PET-MAD-S 1.6 (machine-learned potential) run on Bi₂ScAg₂Li (C2/m, No. 12) (remark: doubtful: the cell and its end members may not have kept one structure) finished: enthalpy of mixing ΔH_mix from the P-3m1 end members Li₃ScBi₂ and Ag₃ScBi₂ = -22.66 meV per atom